Calculations on the reaction CH2C(CH2)CHO* + O* → CH2C(CH2)CO* + OH* on Ru(0001) with RPBE//rev-vdW-DF2 (remark: not checked against measurements) yield a reaction energy (each species adsorbed separately) of 0.47 eV.
With r2SCAN+rVV10//rev-vdW-DF2, we obtain for the reaction Al(CH2CHCH2)Cl* → AlCl* + CH2CHCH2* on Al/Ni-terminated NiAl(110) (remark: this method puts whole depositions too far uphill) a reaction energy (each species adsorbed separately) of 0.13 eV.
With r2SCAN+rVV10//rev-vdW-DF2, we obtain for the dissociation of adsorbed CH₂C(O)O into adsorbed CHC(O)O and H on Mo(321) (remark: not checked against measurements) a reaction energy (each species adsorbed separately) of -0.49 eV.
Calculations on the reaction NH3(g) → NH2* + H* (dissociative adsorption; NH2 goes to the Ga atom and H to the N atom) at two bonded surface atoms (bare Ga and bare N) on clean (10-10) surface of GaN (1.32 nm² surface cell) with rev-vdW-DF2//r2SCAN+rVV10 (remark: not checked against measurements; a state may be no true minimum) yield a reaction energy (from the separated reactants to the product) of -1.76 eV.